First-principles data

compound & space group & functional & remark & magnetization M [μ_B/atom] \\
\hline
Th$_{5}$Co$_{2}$Pd$_{13}$ & No. 12 & r²SCAN & - & 0.0 \\
In$_{2}$Ge$_{2}$S$_{3}$ & No. 17 & r2SCAN+rVV10 & - & 0.0 \\
Y2VTe5 & P-1 & r2SCAN+rVV10 & the magnetic order is undecided & 0.2 \\
MnPd$_{2}$F$_{6}$ & No. 136 & r2SCAN+U & - & 0.0 \\
Cs3FeI5 & Cmmm & r2SCAN+U+rVV10 & - & 0.0 \\
Lu$_{2}$RuO$_{5}$ & No. 15 & r²SCAN & - & 0.0 \\
CrV2O3F3 & Pmn21 & r2SCAN+U & - & 0.8 \\
Cu$_{5}$RuO$_{4}$ & No. 123 & r²SCAN & the magnetic order is undecided & 0.0 \\
Cr6WO12 & R-3 & r²SCAN & - & 0.0 \\
Na2V3O7 & C2/m & r²SCAN & - & 0.0 \\
Cr$_{2}$Ga$_{2}$C & No. 194 & r²SCAN & - & 0.0 \\
Ti3MnFe4Co4Si4 & Fm-3m & r²SCAN & - & 0.4 \\